First-principles data

* Sc4MgZn5 (P4/mmm, #123): r2SCAN meta-GGA shear modulus μ 45.9 GPa, modulus of elasticity 115 GPa, Poisson's coefficient ν 0.25, ρ_calc 4.83 g/cm3, modulus of hydrostatic compression 75.7 GPa, universal anisotropy index A^U 1.3
* KIn3Cl6 (P21/c, #14): r²SCAN+rVV10 per-atom electron population of the occupied K(3p) states 6.0, centroid of the occupied K 3p PDOS (E_VBM = 0) -12.75 eV, per-atom electron population of the occupied In(5s) states 1.5, centroid of the occupied In 5s PDOS (E_VBM = 0) -2.59 eV, per-atom electron population of the occupied In(5p) states 1.0, per-atom electron population of the occupied Cl(3p) states 5.5
* Tl2SnI4 (Cmmm): r²SCAN+rVV10 ΔEf -0.60 eV per atom
* YAgSnTe3 (P21/m): r²SCAN+rVV10 shifted to the HSE06 gap static refractive index n(0) 3.58, optical dielectric constant 12.8, real refractive index (589 nm) 5.29, long-wavelength birefringence 0.342, double refraction for 589 nm light 1.102, direct absorption edge (α = 1 μm⁻¹) 1.93 eV
* Ni2CoSe2 (Ibam, #72): r2SCAN meta-GGA partial DOS of Ni 3d states at EF per eV and Ni atom 0.41, partial DOS of Co 3d states at EF per eV and Co atom 0.56, partial DOS of Se 4p states at EF per eV and Se atom 0.17
* HfCo6P4 (P-6m2): r2SCAN meta-GGA ΔEf -0.65 eV per atom
* β-Rh2O3: r²SCAN shifted to the HSE06 gap theoretical E_onset − Eg 0.08 eV, direct absorption edge (α = 10 μm⁻¹) 2.88 eV, direct absorption coefficient at 589 nm 0.00 per μm, maximum theoretical PV efficiency for a 0.5-micrometer-thick absorber (direct absorption only) 12.3 %
* MoRu3 (P-6m2, #187): r2SCAN meta-GGA V/N 14.0 Å3/atom
* CaAl2Se4 (P4/nbm, #125): r²SCAN+rVV10 principal EFG component Vzz at the Ca site 1.00 ×10²¹ V/m², EFG asymmetry parameter η at the Ca site 0.00, unsigned quadrupole coupling constant (QCC) of Ca 0.991 MHz, frequency of the uppermost Ca NQR line 0.212 MHz, principal EFG component Vzz at the Se site -11.6 ×10²¹ V/m², EFG asymmetry parameter η at the Se site 0.57
* Nb4C3P (P63/mmc, #194): r2SCAN meta-GGA principal EFG component Vzz at the P site -1.22 ×10²¹ V/m², EFG asymmetry parameter η at the P site 0.00
* YFeSn3 (Cmmm, #65): r2SCAN meta-GGA Fe-site μ_spin magnitude (incl. SOC) 2.25 μB
* Mg4Ag2In3 (P-1, #2): r2SCAN meta-GGA shear modulus μ 15.8 GPa, modulus of elasticity 43.2 GPa, Poisson's coefficient ν 0.37, ρ_calc 5.82 g/cm3, modulus of hydrostatic compression 55.3 GPa, universal anisotropy index A^U 0.33
* NbNi (R-3m): r2SCAN meta-GGA mean Bader effective charge QB of Nb 0.67 e, mean Bader effective charge QB of Ni -0.67 e
* Tb2ReC2 (Pnma, #62): r2SCAN meta-GGA C_abs/V of a small sphere in water (400–700 nm) 16 μm²/μm³, C_abs/V of a small sphere in water (700–1350 nm) 6.6 μm²/μm³
* CaZr2Zn3 (P4/mmm, #123): r2SCAN meta-GGA unsigned quadrupole coupling constant (QCC) of Zr 20.2 MHz, frequency of the uppermost Zr NQR line 6.07 MHz
* VW2Mn5B2 (P4/mbm, #127): r2SCAN meta-GGA resistivity–mean free path product along the worst axis 32.2 ×10⁻¹⁶ Ω m², spin polarization P of the electric current -5 %